* ordered Cd0.75Zn0.25S in P3m1, no. 156, Zn_i^0, biaxially strained by -2.4% in the (0001) plane (ordered-cell indices), supercell of 32 atoms, chemical potentials of the pure elements: DFT-LDA formation enthalpy 2.35 eV
* TaMoS4 in P-6m2, no. 187, V_Ta^0, 24-atom simulation cell, with respect to the elemental phases: r2SCAN+rVV10 (remark: doubtful: it includes the strain energy of another functional's geometry) formation enthalpy 5.64 eV
* SnMgTiTe4, V_Ti^0 in a sheet, 28-atom simulation cell, with respect to the elemental phases: DFT (r2SCAN) (remark: doubtful: it includes the strain energy of another functional's geometry) formation enthalpy 2.15 eV
* Zr3AlN in Cmcm, neutral Al-on-Zr antisite (15-fold site), 30-atom cell, from the pure elements: DFT (PBE) formation enthalpy 1.88 eV
* LaYTa2O8 in C2, neutral Ta vacancy (site 1 of 2), 24-atom cell, from the pure elements: MACE-MPA-0 (machine-learned potential) formation enthalpy 13.66 eV
* ordered Zr0.5Ti0.5PtSn in R3m, no. 160, V_Sn^0 (4-fold site), 24-atom simulation cell, with respect to the elemental phases: MACE-MPA-0 (machine-learned potential) formation enthalpy 3.57 eV
* 3R-MoS2 in R3m, neutral S vacancy (site 2 of 2), under +1.5% of biaxial strain in the (0001) plane, 36-atom cell, Mo-rich: DFT (PBEsol) (remark: doubtful: it includes the strain energy of another functional's geometry) formation enthalpy 1.72 eV
* MoSSe in P-6m2, no. 187, V_Se^0, 24-atom simulation cell, with respect to the elemental phases: r2SCAN+rVV10 (remark: doubtful: it includes the strain energy of another functional's geometry) formation enthalpy 2.70 eV
* Ga4PN3 in P-43m, neutral N-on-P antisite, 64-atom cell, from the pure elements: r2SCAN+D3(BJ) formation enthalpy -1.70 eV
* TiVGe4 in F222, neutral Ti-on-V antisite, 36-atom cell, from the pure elements: vdW-DF-cx (remark: doubtful: it includes the strain energy of another functional's geometry) formation enthalpy -0.96 eV
* ordered YSc0.5Ga0.5N2 in R3m, no. 160, V_Y^0 (site 2 of 2), 32-atom simulation cell, with respect to the elemental phases: r2SCAN+D3(BJ) (remark: doubtful: it includes the strain energy of another functional's geometry) formation enthalpy 9.11 eV
* VTiSi2 in Pmmm, no. 47, Ti_V^0, 32-atom simulation cell, with respect to the elemental phases: DFT (PBE) formation enthalpy -0.41 eV
* MgCu2 in Fd-3m, neutral Cu-on-Mg antisite, 24-atom cell, Cu-rich: PET-MAD-S 1.6 (machine-learned potential) formation enthalpy 0.42 eV
* 8H-ZnS in P63mc, no. 186, V_S^0 (site 3 of 4), 48-atom host supercell, Zn-rich regime: DFT (PBEsol) formation enthalpy 2.00 eV
* ordered Hf1.5Zr1.5CN in P1, no. 1, V_Zr^0 (next to 3 C), 30-atom simulation cell, with respect to the elemental phases: DFT-LDA formation enthalpy 5.26 eV
* SrAgAs in P63/mmc, no. 194, As_Ag^0, 24-atom simulation cell, with respect to the elemental phases: r2SCAN+rVV10 (remark: doubtful: it includes the strain energy of another functional's geometry) formation enthalpy 0.68 eV
* HfTiS2Se2 in Pm, neutral Se-on-S antisite (next to 2 Hf and 1 Ti), 24-atom cell, from the pure elements: r2SCAN+rVV10 (remark: doubtful: it includes the strain energy of another functional's geometry) formation enthalpy 0.52 eV
* ZnGa2O4 spinel, V_Ga^0, 28-atom simulation cell, with respect to the elemental phases: DFT (r2SCAN) formation enthalpy 9.67 eV
* HfSi7C8 in Pm, no. 6, V_Si^0 (site 2 of 7), 32-atom simulation cell, with respect to the elemental phases: DFT (r2SCAN) (remark: doubtful: the cell, or its vacuum, may be too small for this result) formation enthalpy 5.44 eV
* PdNiSi2 in P21/m, no. 11, Ni_i^0, 32-atom simulation cell, with respect to the elemental phases: PET-OMat-S (machine-learned potential) formation enthalpy -0.07 eV
* PdSe2 in Pa-3, no. 205, V_Pd^0, 24-atom host supercell, Pd-rich regime: DFT (PBE) (remark: doubtful: it includes the strain energy of another functional's geometry) formation enthalpy 0.51 eV
* wurtzite BP in P63mc, neutral B-on-P antisite, 36-atom cell, P-rich: DFT (PBE) formation enthalpy 3.96 eV
* InGaO3 in R-3, no. 148, O_i^0, 40-atom simulation cell, with respect to the elemental phases: MACE-MPA-0 (machine-learned potential) formation enthalpy 2.04 eV
* Li2CaSiO4 in I-42m, no. 121, V_Ca^0, 32-atom simulation cell, with respect to the elemental phases: SevenNet-l3i5+D3(BJ) (machine-learned potential) formation enthalpy 9.36 eV